Simulation summary

According to DFT (r2SCAN), NaBi3O4Br2 (Amm2) has a total magnetic moment per atom of 0.00 Bohr magnetons per atom. According to DFT (r2SCAN), SrLi11 (#141) has a total magnetic moment per atom of 0.00 Bohr magnetons per atom. According to DFT (r2SCAN), BiSc2S (#62) has a total magnetic moment per atom of 0.00 Bohr magnetons per atom. At the hybrid DFT (HSE06) level, NiNd2BaO5 (#71) (remark: 4f moments left out) shows a total magnetic moment per atom of 0.00 Bohr magnetons per atom.